At the rev-vdW-DF2 level, Hf2Zr2TiSe10 (space group Cm) (remark: doubtful: it includes the strain energy of another functional's geometry) shows a formation enthalpy of -1.33 eV atom⁻¹. At the BEEF-vdW level, orthorhombic CuPt7Au (space group Imm2) (remark: doubtful: it includes the strain energy of another functional's geometry) shows a formation enthalpy of 0.01 eV atom⁻¹.